Calculated properties

| compound | symmetry | theory | result |
|---|---|---|---|
| NbVO5 | Pmn21 | DFT (PBE) | unit-cell parameter a 3.721 angstrom; lattice parameter b 4.088 angstrom; c lattice constant 12.43 angstrom; theoretical density 3.933 g/cm³; mean nearest-neighbour distance 1.773 angstrom; minimum atomic pair distance r<sub>min</sub> 1.603 angstrom |
| Li4PH | C2/c | DFT (PBEsol) | unit-cell parameter a 7.439 angstrom; lattice parameter b 12.09 angstrom; c lattice constant 5.260 angstrom |